DFT results

According to HISS, N on O's site in amorphous InGaZnO4 (cooled at 3 K/ps) (at an O site originally bonded to Ga at 1.84 Å, Ga at 1.86 Å, In at 2.20 Å) (remark: a learned potential made the glass; not checked against measurements, and a related check on crystals missed; one site in one model; includes a lasting rearrangement of the glass) has an E_CBM - E(1+/1−) of 1.70 eV and an E(1+/1−) - E_VBM of 1.96 eV.